DFT results

Zr2FeRh (Cmmm); HSE06; mean density of states in a window of roughly ±0.4 eV centred on E$_F$: 0.552 states/eV per atom; spin polarization around the Fermi energy: 10.83 %; highest spin magnetic moment among all atomic sites: 2.798 μ_B
IrCrO$_4$ (Cmmm); rMS-RPBEl; mean density of states in a window of roughly ±0.4 eV centred on E$_F$: 0.348 states/eV per atom; spin polarization around the Fermi energy: 13.83 %; highest spin magnetic moment among all atomic sites: 2.393 μ_B